[r2SCAN+rVV10] free-standing Hf0.5Zr0.5O2 slab (parent phase: non-polar orthorhombic Pbcn, orientation: (100), cation layers: 6), planes indexed in a 4.9 × 5.7 × 5.2 Å lattice, alternating hafnium and zirconium planes, 2 F replacing oxygen at each of 1 site(s) per 30 Å² per face (remark: not checked against measurements): d_1,2 (cation layers numbered from the surface, mean of both surfaces) = 2.472 Å, d_2,3 (cation layers numbered from the surface, mean of both surfaces) = 2.479 Å, d_3,4 (cation layers numbered from the surface, mean of both surfaces) = 2.470 Å
[r2SCAN+rVV10] a free-standing (111) film of 5 cation layers cut from cubic (Fm-3m) HfO2, with 2 × (O replaced by 2 F) on each face per 44 Å² cell (remark: not checked against measurements; the film left that phase as it relaxed, and what it became depends on the search): d_1,2 (cation layers numbered from the surface, mean of both surfaces) = 3.128 Å, d_2,3 (cation layers numbered from the surface, mean of both surfaces) = 3.123 Å